InHfAu2 in Fm-3m was studied in PBE, where its density equals 14.55 g/cm3, its decomposition energy (negative if stable) equals 53 meV/atom, its cohesive energy (E_coh) equals 4.10 eV/atom and its density of states at the Fermi energy equals 0.30 per eV per atom.
Within r2SCAN, Mg3H in P63/m is found to have a density of 1.66 g/cm3, a decomposition energy (negative if stable) of 214 meV/atom, a cohesive energy (E_coh) of 1.75 eV/atom and a density of states at the Fermi energy of 0.30 per eV per atom.
AlZn in R-3m was studied in r2SCAN, where its density equals 5.02 g/cm3, its decomposition energy (negative if stable) equals 30 meV/atom, its cohesive energy (E_coh) equals 2.50 eV/atom and its density of states at the Fermi energy equals 0.29 per eV per atom.
Within r2SCAN, PaSiSe in P4/nmm is found to have a density of 8.66 g/cm3, a decomposition energy (negative if stable) of 56 meV/atom, a cohesive energy (E_coh) of 5.58 eV/atom and a density of states at the Fermi energy of 0.84 per eV per atom.
Experimentally, Al2O3 (R-3c) has a density of 3.9 g/cm³ (Dupont fibre) and a cohesive energy of 6.38 eV per atom (rhombohedral, atomization enthalpy at 298 K, thermochemical cycle). Within r2SCAN, α-Al2O3 is found to have a density of 3.99 g/cm3, a decomposition energy (negative if stable) of -314 meV/atom and a cohesive energy (E_coh) of 6.45 eV/atom.
Within r2SCAN, Ga3Ni8Mg4Sb2 in P-3m1 (no spin) is found to have a density of 6.61 g/cm3 and a cohesive energy (E_coh) of 3.65 eV/atom.
Within r2SCAN+rVV10, Cu2AgI3 in Imm2 is found to have a density of 5.86 g/cm3, a decomposition energy (negative if stable) of 29 meV/atom and a cohesive energy (E_coh) of 2.82 eV/atom.
ZrCeSi2 in P21/m was studied in r2SCAN, where its density equals 5.81 g/cm3, its decomposition energy (negative if stable) equals 57 meV/atom, its cohesive energy (E_coh) equals 5.55 eV/atom and its density of states at the Fermi energy equals 0.80 per eV per atom.
Within r2SCAN+rVV10, zinc-blende Ge0.5Si0.5 is found to have a density of 3.95 g/cm3, a decomposition energy (negative if stable) of 13 meV/atom and a cohesive energy (E_coh) of 4.43 eV/atom.
Within r2SCAN, BeNiThC in P4/nmm is found to have a density of 9.10 g/cm3, a decomposition energy (negative if stable) of 58 meV/atom, a cohesive energy (E_coh) of 5.87 eV/atom and a density of states at the Fermi energy of 0.24 per eV per atom.
NiBa3Si in P-6m2 was studied in r2SCAN+rVV10, where its density equals 4.27 g/cm3, its cohesive energy (E_coh) equals 3.53 eV/atom and its density of states at the Fermi energy equals 0.58 per eV per atom.
Within r2SCAN, GaPdAcSi2 in I4mm is found to have a density of 7.63 g/cm3, a cohesive energy (E_coh) of 4.65 eV/atom and a density of states at the Fermi energy of 0.356 per eV per atom.
MgTeO4 in Cmmm was studied in r2SCAN+rVV10, where its density equals 5.43 g/cm3, its decomposition energy (negative if stable) equals 23 meV/atom and its cohesive energy (E_coh) equals 4.44 eV/atom.
Within r2SCAN+rVV10, NbAg3S4 in P-43m is found to have a density of 4.21 g/cm3, a decomposition energy (negative if stable) of 41 meV/atom and a cohesive energy (E_coh) of 4.08 eV/atom.
Within r2SCAN+rVV10, SnCl2F2 in I4/mmm is found to have a density of 3.20 g/cm3 and a cohesive energy (E_coh) of 3.53 eV/atom.
NpAu2Cd2 in C2/m was studied in r2SCAN, where its density equals 12.95 g/cm3, its decomposition energy (negative if stable) equals 11 meV/atom, its cohesive energy (E_coh) equals 3.06 eV/atom and its density of states at the Fermi energy equals 0.43 per eV per atom.
YFe2Ge2 in I4/mmm was studied in r2SCAN, where its density equals 6.87 g/cm3, its decomposition energy (negative if stable) equals -29 meV/atom, its cohesive energy (E_coh) equals 4.72 eV/atom and its density of states at the Fermi energy equals 0.32 per eV per atom.
V2TlNaK2O6F2 in P-3m1 was studied in BEEF-vdW, where its density equals 3.56 g/cm3.
Within r2SCAN, ZrAs2O7 in C2/c is found to have a density of 3.50 g/cm3, a decomposition energy (negative if stable) of 11 meV/atom and a cohesive energy (E_coh) of 5.17 eV/atom.
PtLa in Pm-3m was studied in r2SCAN+rVV10, where its density equals 11.56 g/cm3, its decomposition energy (negative if stable) equals 122 meV/atom, its cohesive energy (E_coh) equals 6.29 eV/atom and its density of states at the Fermi energy equals 0.69 per eV per atom.
RuPtP in Pnma was studied in r2SCAN, where its density equals 12.45 g/cm3, its decomposition energy (negative if stable) equals -86 meV/atom, its cohesive energy (E_coh) equals 5.69 eV/atom and its density of states at the Fermi energy equals 0.30 per eV per atom.
InLiGeO4 in Pnma was studied in r2SCAN+rVV10, where its density equals 5.31 g/cm3, its decomposition energy (negative if stable) equals 8 meV/atom and its cohesive energy (E_coh) equals 4.84 eV/atom.
GaNiLa2 in Amm2 was studied in r2SCAN, where its density equals 6.51 g/cm3, its decomposition energy (negative if stable) equals 70 meV/atom, its cohesive energy (E_coh) equals 4.26 eV/atom and its density of states at the Fermi energy equals 0.83 per eV per atom.
RbGeBr3 in Pc was studied in r2SCAN+rVV10, where its density equals 3.89 g/cm3 and its cohesive energy (E_coh) equals 3.05 eV/atom.